First-principles data

compound & space group & system & theory & result \\
\hline
Lu2Zn2Al4SiGe & Amm2 & on the lattice of La2Zn2Al4SiGe & HSE06 & DOS within ~0.2 eV of E_F 0.470 states/eV per atom \\
BaGeP & P-6m2, No. 187 & - & PBEsol+D3(BJ) & DOS within ~0.2 eV of E_F 0.500 states/eV per atom; average Fermi velocity 6.223 10⁵ m/s \\
V4CN & P-3m1, No. 164 & - & PBEsol & DOS within ~0.2 eV of E_F 0.539 states/eV per atom; isotropic shear modulus μ (Hill approximation) 135.5 GPa; VRH Young's modulus 343.1 GPa; elastic stiffness coefficient c11 484.0 GPa; elastic stiffness coefficient c12 122.9 GPa; elastic stiffness coefficient c13 127.9 GPa \\
LiZrCu4 & F-43m, No. 216 & +1.5% [110]/[001] shear strain & PBEsol & DOS within ~0.2 eV of E_F 0.591 states/eV per atom; total energy per atom referenced to zero strain 0.618 meV/atom; shearing stress (τ) 0.987 GPa \\
HfIn2Al & I-4m2, No. 119 & - & HSE06 & DOS within ~0.2 eV of E_F 0.267 states/eV per atom; average Fermi velocity 8.402 10⁵ m/s; isotropic shear modulus μ (Hill approximation) 60.39 GPa; VRH Young's modulus 149.3 GPa; elastic stiffness coefficient c11 157.2 GPa; elastic stiffness coefficient c12 85.78 GPa \\
Cu3AlS4 & I-42m, No. 121 & - & MS-B86bl & DOS within ~0.2 eV of E_F 0.725 states/eV per atom \\
Mn2C & I4/mcm, No. 140 & - & r²SCAN+SOC & DOS within ~0.2 eV of E_F 0.573 states/eV per atom; highest spin magnetic moment among all atomic sites 2.709 μB; maximum magnitude of the site-projected orbital moment 0.003 μB \\
hcp elemental ruthenium & - & +3% strain along [0001], no Poisson relaxation & TPSS & DOS within ~0.2 eV of E_F 0.853 states/eV per atom; average Fermi velocity 6.265 10⁵ m/s \\
Nb2TaMo & C2/m, No. 12 & - & r²SCAN+SOC & DOS within ~0.2 eV of E_F 1.092 states/eV per atom; average Fermi velocity 5.420 10⁵ m/s \\
Ge2SiC & P-4m2, No. 115 & - & SOGGA11 & DOS within ~0.2 eV of E_F 0.100 states/eV per atom \\
HfTaNbIr & F-43m, No. 216 & - & PBEsol & DOS within ~0.2 eV of E_F 0.785 states/eV per atom; average Fermi velocity 3.579 10⁵ m/s; isotropic shear modulus μ (Hill approximation) 87.79 GPa; VRH Young's modulus 232.3 GPa; elastic stiffness coefficient c11 356.6 GPa; elastic stiffness coefficient c12 150.5 GPa \\
Hg2Zn & P-3m1, No. 164 & - & mTASK & DOS within ~0.2 eV of E_F 0.271 states/eV per atom \\